Simulation summary

r2SCAN predicts that monoclinic SnHfGe₄Si₂O₁₆ [Cm] has a directionally averaged hole effective mass (harmonic mean) of 1.463 m0 and an energy relative to the composition-weighted average of SnGe₂SiO₈ and HfGe₂SiO₈ in their Pm forms of 3.850 meV per atom. PBE gives the chalcopyrite GaCuSe₂(1 1 0) surface (5.9 Å thick layer) a conduction band minimum below the vacuum level of 4.65 eV. Experiment gives GaCuSe2 (I-42d) an electron affinity of 4 eV. r2SCAN gives the orthorhombic ZnCdF₄(1 0 0) surface [Cmmm] (13.9 Å thick layer) a conduction band minimum below the vacuum level of 5.57 eV. PBEsol gives a neutral nitrogen vacancy (V_N) in WC-type TaN (36-atom simulation cell, -1% equibiaxial strain parallel to (0001)) (remark: doubtful) an electronic density of states near the Fermi level (within about 0.4 eV) of 0.161 states/eV per atom. PBE gives tin replacing aluminum (Sn_Al) (10-fold site) in rhombohedral Al₄CuPt [R-3m] (1-in-16 replacement) (remark: doubtful: it includes the strain energy of another functional's geometry) a substitutional energy of 0.50 eV. PBE gives the 2H-MnBaO₃(11-20) surface [P6₃/mmc] (5.8 Å thick layer) (remark: not the ground state) a mean nearest-neighbour distance of 2.045 Å, a z_max − z_min of the slab's atomic positions of 4.891 Å and a shortest interatomic contact of 1.846 Å. rSCAN predicts that monoclinic Ga₂In₄P₃Sb₃ [C2] has a computed bandgap energy of 0.54 eV. PBEsol gives the tetragonal AlInSb₂(1 1 0) surface [I-42d] (6.7 Å thick layer) a surface energy σ of 0.56 J/m2. PBEsol gives the (1 0 1) facet of cooperite (PtS) (12.1 Å thick layer) a conduction band minimum below the vacuum level of 4.94 eV. PBE gives the monoclinic PdPtTe₄(0 0 1) surface [P2₁/c] (13.3 Å thick layer) (remark: doubtful: it includes the strain energy of another functional's geometry) a surface energy σ of 0.14 J/m2. GLLB-SC gives the cubic SnTl₂Cl₆(1 1 1) surface [Fm-3m] (11.9 Å thick layer) a computed E_g^dir of 4.795 eV. LDA predicts that Sn substituting for Ga (site 3 of 3) in InGa3N4 [P3m1] (1 in 12) (remark: doubtful: it includes the strain energy of another functional's geometry) has a substitutional energy of 2.14 eV. PBE+D3(BJ) gives monoclinic MoSSe [C2/m] a mean interlayer spacing ⟨d⟩ of 6.241 Å. r2SCAN predicts that the O3-type CrNaS₂(11-20) surface (7.1 Å thick layer) has a mean nearest-neighbour distance of 2.435 Å, a z_max − z_min of the slab's atomic positions of 5.614 Å and a shortest interatomic contact of 2.280 Å. PBEsol predicts that tetragonal BiIn [P4/nmm] (remark: doubtful) has an electronic density of states near the Fermi level (within about 0.2 eV) of 0.278 states/eV per atom. WC gives tetragonal K₄IBr₂Cl [I4/mmm] a directionally averaged hole effective mass (harmonic mean) of 0.827 m0. PW91 predicts that a film, in (100) orientation, of Ni₃Pd₂ (t_film ≈ 7 Å, surface ∥ parent {211}_cubic, outermost Pd → In) has a work function Φ of 4.42 eV. PBE+D3(BJ) predicts that rhombohedral Bi₂Te₃ [R-3m] has a computed bandgap energy of 0.24 eV. Measurements on it find a band gap of 0.13 eV (298 K). PBEsol predicts that a neutral tellurium vacancy (V_Te) in a sheet of GaTe (periodic cell with 36 atoms) (remark: doubtful) has an ionisation energy of 5.23 eV. SevenNet-l3i5 (machine-learned potential) predicts that Ce4IrRuFe2Si4 [I-42m] has a bulk modulus K of 80 GPa. PBE gives the hexagonal Mo₃WN₄(11-20) surface [P-6m2] (4.3 Å thick layer) an electronic density of states near the Fermi level (within about 0.2 eV) of 0.473 states/eV per atom. WC gives rhombohedral AlGa₄P₄As [R3m] a directionally averaged hole effective mass (harmonic mean) of 0.216 m0. PET-MAD-S 1.6+D3(BJ) (machine-learned potential) gives monoclinic Ga₆Te₄SeS [Cm] a cell volume per atom of 28.6 Å3/atom. PBE predicts that the trigonal AlCo₂Si₂(0001) surface [P-3m1] (13.9 Å thick layer) has an electronic density of states near the Fermi level (within about 0.2 eV) of 0.280 states/eV per atom.